Formula  Case  Theory  Remark  Mass-weighted displacement ΔQ between the charge states (0/-1) [amu^½ Å]  Largest displacement of an atom between the charge states (0/-1) [Å]
GaP  P-site O (OP), net spin 1 μB at charge 0 and 0 μB at charge -1  DD-r2SCAN  -  8.55  0.75
corundum (Al2O3)  Al-site Ga (GaAl), net spin 0 μB at charge 0 and 1 μB at charge -1  HISS  one charge is never the lowest (negative U)  2.46  0.20